[rev-vdW-DF2//r2SCAN+rVV10] adsorbed SF₆ on the Si₀.₅Ge₀.₅(100)-2×1 surface with singly H-terminated dimers (one H per dimer atom), molecular adsorbate, areal density 0.82 nm⁻² (remark: not checked against measurements; one random arrangement of the alloy; at best metastable, as a reacted form is lower in r2SCAN+rVV10): adsorption energy (negative if bound) = -0.20 eV
[r2SCAN with half a core hole] a-In–Ga–Zn–O with cation ratio In:Ga:Zn = 5:1:3, O atom (neighbours Zn at 2.01 Å (which has 4 O), In at 2.13 Å (5 O), In at 2.15 Å (5 O), Zn at 2.16 Å (4 O); 2.31 Å from the defect) at an O vacancy (charge +2; the missing O was bonded to 2 In, 1 Ga and 1 Zn; nearest metals In at 2.3 Å, In at 2.3 Å, Zn at 2.5 Å, Ga at 2.9 Å and In at 3.3 Å), spectral broadening 1 eV, measured ZnO peak used as the energy calibration standard (remark: not checked against measurements; a learned potential made the glass; the structure isn't a minimum in HSE06; includes a lasting rearrangement of the glass): peak cross-section of the O K-edge absorption (1st of 3 peaks) = 1.07 Mb, peak cross-section of the O K-edge absorption (2nd of 3 peaks) = 0.57 Mb, peak cross-section of the O K-edge absorption (3rd of 3 peaks) = 0.80 Mb